Computed values

Q: What does DFT (r2SCAN) give for a germanium-on-phosphorus substitution (next to 3 Al and 1 In) in indium aluminum phosphide InAl5P6 in C222 (1 in 12)?
A: The unit cell dimension a is 5.523 angstrom, the lattice parameter b is 16.91 angstrom, the cell length c is 5.526 angstrom, the average distance from the impurity site to the 4 nearest atoms is 2.492 angstrom and the ΔV/V (per-atom volumes) is 1.204 %.

Task: estimate the DFT (r2SCAN) result for a strontium-on-lanthanum substitution (11-fold site) in La-Ni-Cu compound La5Ni5Cu2 in C2/m (1 in 15).
Answer: substitution energy 0.9 eV